Simulation summary

When a V atom (bonded to 4 O) of gaseous triisopropoxooxovanadium (VO(OiPr)3) (single molecule in vacuum) is calculated with r2SCAN+rVV10, the shortest V–O bond length is 1.59 Å and the largest bonded V–O distance is 1.77 Å.